First-principles data

We ran LDA on a sheet of ZrTiSe4 in P2/m (2 layers) and found that its cleavage energy E_cl is 0.28 J/m2.
We ran r2SCAN on CuInSSe in P3m1 and found that its DOS near E_F (about ±0.4 eV) is 0.149 states/eV per atom.
We ran PBE on CN2Nb2Ta in Immm and found that its DOS near E_F (about ±0.4 eV) is 0.430 states/eV per atom.
We ran r2SCAN+D3(BJ) on Se at a substitutional site in trigonal tellurium in P3_121 (1 in 27) (remark: doubtful: it includes the strain energy of another functional's geometry) and found that its substitution energy is 0.05 eV.
We ran PBEsol on the orthorhombic nickel germanide (1 1 0) surface (8.7 Å film) and found that its avg. NN distance r_NN is 2.285 angstrom, its film thickness (nucleus to nucleus) is 7.838 angstrom and its min. internuclear distance is 2.232 angstrom.
When a Pd substitutional on Pt in BNaPt3 in P6/mmm (1 in 18) is calculated with AM05 (remark: doubtful: it includes the strain energy of another functional's geometry), the substitution energy is 0.16 eV.
We ran LDA on an As substitutional on S (site 3 of 3) in NbS6Sn2 in P-3m1 (1 in 24) and found that its DOS near E_F (about ±0.4 eV) is 0.226 states/eV per atom.
We ran r2SCAN on a neutral Mo-on-P antisite in NiMoP2 in P63/mmc (32-atom cell) and found that its DOS near E_F (about ±0.4 eV) is 0.343 states/eV per atom.
When Ag4CsI6Rb in Amm2 is calculated with PBEsol, the cell parameter a is 5.799 angstrom, the unit cell dimension b is 11.20 angstrom and the cell parameter along the c axis is 13.99 angstrom.
When a neutral Sn vacancy defect in Pt2Se6Sn in P-3m1 (36-atom cell) is calculated with LDA, the DOS near E_F (about ±0.4 eV) is 0.382 states/eV per atom.
We ran PBEsol on a neutral Nb-on-Se antisite in Nb5Se4 in I4/m (27-atom cell) and found that its average outward movement of the atoms coordinating the defect site is -0.015 angstrom and its largest displacement magnitude among host-lattice atoms is 0.172 angstrom.
When a N substitutional on O in Li2O2Pd in Immm (4.17% N) is calculated with PBEsol, the theoretical widest band gap in the vicinity of the Fermi level is 0.543 eV and the theoretical highest occupied to lowest unoccupied eigenvalue gap is 0.543 eV.
When the BaMg2Tl (1 1 0) surface in Fm-3m (5.4 Å film) is calculated with r2SCAN (remark: doubtful), the DOS near E_F (about ±0.2 eV) is 0.780 states/eV per atom.
We ran LDA on the L12 In3Sc (1 1 1) surface in Pm-3m (5.1 Å film) (remark: doubtful: it includes the strain energy of another functional's geometry) and found that its surface energy σ is 0.93 J/m2.
When the AsCu2 (1 0 0) surface in P4/nmm (7.5 Å film) is calculated with PBE, the workfunction is 4.82 eV.
We ran PBE on MgO8Rh4Zn in F-43m and found that its density is 6.525 g/cm3, its avg. NN distance r_NN is 2.038 angstrom, its cell parameter a is 8.620 angstrom, its mean bond length at the Mg site for 4-fold coordination is 2.024 angstrom and its mean bond length at the Zn site for 4-fold coordination is 2.029 angstrom.